DFT results

Within r²SCAN, Pd3Al/a-Al2O3 (remark: a learned potential made the glass; this method failed a lab check: effective work function on HfO₂) is found to have an effective metal work function of 4.709 eV. crystalline W3YN4/a-Al2O3 was studied in r²SCAN (remark: a learned potential made the glass; this method failed its lab check), where its effective metal work function equals 3.602 eV. Within r²SCAN, CaMg/a-HfO2 (remark: a learned potential made the glass; this method failed a lab check: effective work function on HfO₂) is found to have an effective metal work function of 3.295 eV. Within r²SCAN, Y3Ga on amorphous Al2O3 (remark: a learned potential made the glass; this method failed a lab check: effective work function on HfO₂) is found to have an effective metal work function of 3.308 eV. Within r²SCAN, CoRu/a-Al2O3 (remark: a learned potential made the glass; this method failed a lab check: effective work function on HfO₂) is found to have an effective metal work function of 4.610 eV. Within r²SCAN, YZr/a-Al2O3 (remark: a learned potential made the glass; this method failed a lab check: effective work function on HfO₂) is found to have an effective metal work function of 3.300 eV. Within r²SCAN, crystalline Nb3TaN4/a-HfO2 (remark: a learned potential made the glass; this method failed its lab check) is found to have an effective metal work function of 3.540 eV. largely disordered La on amorphous ZrO2 with 7 O/nm² between them was studied in r²SCAN (remark: a learned potential made the glass; this method failed its lab check), where its effective metal work function equals 3.614 eV. largely disordered ScZn/a-HfO2, interfacial oxygen 4.5 nm⁻² was studied in r²SCAN (remark: a learned potential made the glass; this method failed its lab check), where its effective metal work function equals 3.580 eV. Within r²SCAN, crystalline W3ZrN4/a-Al2O3, interfacial oxygen 7 nm⁻² (remark: a learned potential made the glass; this method failed its lab check) is found to have an effective metal work function of 5.594 eV. Co3Hf/a-SiO2 was studied in r²SCAN (remark: a learned potential made the glass), where its effective metal work function equals 3.838 eV and its metal work function after separation from the dielectric equals 3.819 eV. crystalline W3HfC4/a-Al2O3, interfacial oxygen 2 nm⁻² was studied in r²SCAN (remark: a learned potential made the glass; this method failed its lab check), where its effective metal work function equals 5.304 eV. Within r²SCAN, FeMo/a-Al2O3 (remark: a learned potential made the glass; this method failed a lab check: effective work function on HfO₂) is found to have an effective metal work function of 4.175 eV. Within r²SCAN, NbRe on amorphous HfO2 (remark: a learned potential made the glass; this method failed a lab check: effective work function on HfO₂) is found to have an effective metal work function of 3.878 eV. largely disordered W3La on amorphous HfO2 was studied in r²SCAN (remark: a learned potential made the glass; this method failed its lab check), where its effective metal work function equals 3.493 eV. Within r²SCAN, Cr3Zr/a-HfO2 (remark: a learned potential made the glass; this method failed a lab check: effective work function on HfO₂) is found to have an effective metal work function of 3.681 eV.